Compound, System, Theory, Remark, "log₁₀[P/(mol m⁻¹ s⁻¹ Pa⁻¹)] for the dilute gas at 25 °C, 5-cell median", "log₁₀[P/(mol m⁻¹ s⁻¹ Pa⁻¹)] for the dilute gas at 200 °C, 5-cell median", "log₁₀[P/(mol m⁻¹ s⁻¹ Pa⁻¹)] for the dilute gas at 400 °C, 5-cell median", "log₁₀[P/(mol m⁻¹ s⁻¹ Pa⁻¹)] for the dilute gas at 900 °C, 5-cell median"
glassy SiO_x at x = 1.5 (Si₄₄O₆₆ structural model), one N2 molecule, transition-state theory on r2SCAN+rVV10, "not checked against measurements; the glass is a bond-switching model; uncertain by an order of magnitude or more; a real film may be far more permeable; in some cells the top is approximate, as no saddle converged", -32.1, -25.9, -22.7, -19.4